Calculated properties

near-interfacial O_i defect in an a-HfO₂/a-In₃GaZn₂O₈ stack, in a-HfO₂, 5.1 Å from interface 1, nearest neighbours 3 Hf + 1 O (q = +2) and 3 Hf (q = -2), E_F at the top of the a-In₃GaZn₂O₈ valence band, vs. O₂ molecules
functional: HISS
remark: one site in one model; the defect moves or rebonds away from this site; a charge may be bound only by the small cell; not checked against measurements
formation energy (charge +1): 0.72 eV

amorphous gallium-zinc oxide (1:1 Ga:Zn), O atom (of a hydroxyl; neighbours Ga at 1.88 Å (which has 4 O), Zn at 2.00 Å (5 O); H at 0.966 Å; 0.97 Å from the defect) at interstitial H (charge +1; as a hydroxyl; nearest metals Ga at 2.4 Å, Zn at 2.4 Å, Ga at 3.0 Å, Zn at 3.1 Å and Zn at 3.5 Å), spectrum broadened by 1 eV, photon energies calibrated using the experimental ZnO peak
functional: r2SCAN with a full core hole
remark: such values missed their lab check; a learned potential made the glass
onset of the O K-edge absorption (where the cross-section reaches 0.25 Mb): 533.45 eV
centroid of the O K-edge absorption (over 528 to 548 eV): 539.31 eV
peak energy of the O K-edge absorption (1st of 2 peaks): 536.0 eV
peak energy of the O K-edge absorption (2nd of 2 peaks): 542.4 eV

F⁻-induced Si–Si bond scission in the silicon model cluster Si(SiH₃)(OH)₂–SiH₃ in water, 2 additional explicit H₂O, etchant at 1 mol L⁻¹, associative reaction path
functional: DLPNO-CCSD(T)/CBS//B3LYP-D4 plus ωB97M-V/SMD solvation
remark: this method missed its lab check
Gibbs energy barrier at 25 °C (largest rise from the reactants or any minimum reached first): 35.7 kJ/mol
log10 of the Eyring rate per bond in s⁻¹ (25 °C, 1 mol/L of etchant): 6.5

gaseous Zr(tBu)(OMe)3⁺, doublet, cation of: (tert-butyl)trimethoxozirconium
functional: ωB97X-D3(BJ)
Zr-C distance (center to ligand): 2.438 Å
Zr-O distance (center to ligand): 1.891 Å
smallest C-Zr-O angle: 105 degrees
largest C-Zr-O angle: 106 degrees
O-Zr-O angle: 113 degrees

a-In–Ga–Zn–O with cation ratio In:Ga:Zn = 5:1:6, O atom (bonded to 1 In and 3 Zn; 2.37 Å from the defect) at an O vacancy with one H 2.1 Å away (charge -1; as H on metal; the missing O was bonded to 2 In and 2 Zn; the metals nearest to the vacant site are In at 1.4 Å, Zn at 2.2 Å, Zn at 2.6 Å, Zn at 2.7 Å and In at 2.7 Å)
functional: r²SCAN
remark: such values missed their lab check; a learned potential made the glass; the structure isn't a minimum in HSE06; it may ionize in a larger cell; metals trap two of the electrons, and in HSE06 such forms are almost never as stable as charge +1; the sign means little, as η is near 1
quadrupole coupling C_Q of ¹⁷O: -3.33 MHz
field-gradient asymmetry η: 0.94

wurtzite GaN, aluminum–lithium defect pair (Al_Ga–Li_Ga), charge -1, spin 1/2, about C1 symmetry, nucleus: N with 4 Ga at 1.95 to 1.96 Å, 2.99 Å from the atom with the most spin, the higher in isotropic coupling's size of 2 such
functional: HSE06
net p spin on the atom (in its PAW sphere): 0.032 electrons

unsupported (110) nanosheet comprising 3 cationic layers of m-Hf₀.₅Zr₀.₅O₂ (P21/c), Hf planes alternating with Zr planes, no capping or adsorbates
functional: r2SCAN+rVV10
remark: not checked against measurements; it may have no barrier to the lower form; only metastable
energy above the lowest structure found for this film: 127 meV per cation

o-HfO₂ (space group Pca2₁, orthorhombic), silicon–yttrium defect pair (Si_Hf–Y_Hf), charge 0, spin 1/2, about C1 symmetry, nucleus: Hf with 7 O at 2.08 to 2.34 Å, 3.38 Å from the atom with the most spin
functional: HSE06
remark: a lower, rearranged state exists; the electron may be partly the host's own; the isotropic part lacks core polarization
isotropic ¹⁷⁷Hf hyperfine coupling a: -11.1 MHz
axial ¹⁷⁷Hf hyperfine coupling b (A∥ = a + 2b): 0.36 MHz

the aqueous cleavage of the Sc-O bond of Sc(OH)2(H2O)-OSc(OH)2(H2O) (a cluster model of Sc2O3) by H3PO4, 3 further explicit waters, etchant at 1 mol/L, a path on which the metal first binds the new group
functional: ωB97M-V/SMD//B3LYP-D4
remark: this method missed its lab check; includes the metal's uptake of water; the metal may hold too few waters; forms with a further bridge, which can be much lower, were left out
Gibbs energy of the first transition state relative to the separated reactants (Sc-O forms, 25 °C): -104.9 kJ/mol
Gibbs energy of the second transition state relative to the separated reactants (Sc-O breaks and H transfer, 25 °C): -115.8 kJ/mol
Gibbs energy of the product complex relative to the separated reactants (25 °C): -116.4 kJ/mol

the aqueous cleavage of the Ge-Ge bond of Ge(GeH3)(OH)2-GeH3 (a cluster model of germanium) by HF, 4 further explicit waters, etchant at 1 mol/L, associative path
functional: PBE0-D3(BJ)/SMD//B3LYP-D4
remark: this method missed its lab check; in ωB97M-V/SMD it lies below a neighboring minimum, so is no barrier from that side
Gibbs energy of the first transition state relative to the separated reactants (Ge-F forms and 2 H transfers, 25 °C): 48.1 kJ/mol
Gibbs energy of the third transition state relative to the separated reactants (H transfer, 25 °C): 115.9 kJ/mol

Mg₃CdTe₄ (space group P4̄3m, cubic), arsenic dopant on a cadmium site, atomically ordered alloy
functional: r2SCAN+rVV10 with HSE06 band edges
remark: spin-orbit coupling matters here, and is left out; the host's gap may be too narrow
transition level above valence band (+1/0): 1.62 eV
transition level below conduction band (+1/0): 1.13 eV
transition level above valence band (0/-1): 2.05 eV
transition level below conduction band (0/-1): 0.70 eV

orthorhombic Hf₀.₅Zr₀.₅O₂(100) slab supported on non-crystalline SiO₂, added F atom (bonded to 1 Si at 1.68 Å, 1 Hf at 2.35 Å and 1 Zr at 2.37 Å; 0.2 Å into the orthorhombic Hf0.5Zr0.5O2 from the interface) at an O vacancy with added 2 F (charge +2; 0.3 Å into the orthorhombic Hf0.5Zr0.5O2 from the interface) in a stack
functional: r2SCAN ΔSCF on HSE06 geometries
remark: atoms' shifts narrowly missed their lab check; one small model of the interface; the alloy is an ordered stand-in; the defect has rebonded away from its first site
core-level F 1s binding energy (from the valence band maximum of orthorhombic Hf0.5Zr0.5O2, calibrated to one measured line): 686.16 eV

N(CH₃)₂ adlayer on the Al-terminated Ni₂Al₃ (101̄1) facet, lateral cell area: 1.21 nm²
functional: rev-vdW-DF2
work function (5.8 per nm²): 2.69 eV
mean Bader charge per adsorbate (5.8 per nm²): -0.90 e

a single Cr adatom at a B step (with a triangular microfacet) of Rh(111)
functional: PBEsol
remark: the same calculation in r2SCAN+rVV10 missed its lab check on barriers; the search for paths was incomplete; a saddle lies slightly off the traced path
hopping barrier on the upper terrace: 0.179 eV
hopping barrier along the step's foot: 0.261 eV
barrier for descending the step by a hop, from its upper edge: 0.546 eV
Ehrlich-Schwoebel barrier by a hop (descent saddle less terrace saddle): 0.462 eV
barrier for descending the step by exchange, from its upper edge: 0.199 eV
Ehrlich-Schwoebel barrier by exchange (descent saddle less terrace saddle): 0.115 eV

amorphous InGaZnO4 of low density (5.24 g/cm³), Ga atom (neighbours O at 1.82, 1.83 and 1.85 Å; H at 1.59 Å; nearest metal Zn at 2.86 Å; 1.59 Å from the defect) at an O vacancy with one H 2.5 Å away (charge -1; as H on metal; the missing O was bonded to 1 In and 2 Zn; the metals nearest to the vacant site are Zn at 1.2 Å, In at 1.9 Å, Zn at 2.8 Å, Ga at 3.1 Å and Ga at 3.4 Å)
functional: LAK ΔSCF on r2SCAN geometries
remark: not checked against measurements; a learned potential made the glass; metals trap two of the electrons, and in HSE06 such forms are almost never as stable as charge +1; without the cell's charged background, about 0.2 eV higher per unit of positive charge
core-level Ga 2p binding-energy shift (relative to its element's mean in the defect-free film): -0.27 eV

(101) face of alpha-cristobalite SiO₂ carrying 4.9 hydroxyls per square nanometre as single silanols, Ta atom (in C6H18N3Ta; bonded to 3 N, and to O of the surface) of the adsorbed product of the step O-Ta(NMe2)4* + H → O-Ta(NMe2)3* + HNMe2 (earlier: Ta(NMe2)5 binds at O-H and loses NMe2 as HNMe2), adsorbed at a surface density of 0.61 × 10¹⁴ per cm²
functional: r2SCAN ΔSCF on r2SCAN+rVV10 geometries
remark: its lab check passed, but had no case like this; its calibration, in a metal, may not carry over; the product may have lower forms; about the mean of a spin-split line; less sure for a transition metal in a compound
core-level Ta 4f7/2 binding energy (from the vacuum level of the adsorbate-free surface, calibrated to one measured line): 29.70 eV